Computed values

r2SCAN+rVV10 run on (2×2)-O_fcc/Ir(111) at θ_O = 0.25, surface O atom (bonded to Ir, and to Mo of the adsorbate; 0.8 Å above the adsorbate-free surface's top heavy atom) beside intact adsorbed MoF6, adsorbate coverage of 0.98 per nm² (remark: partly dissociated, with a bond stretched by over 18%; a bond of the surface opens) finished: bond length d(O-Ir) = 1.99 Å, O–Mo bond length to the adsorbate = 1.77 Å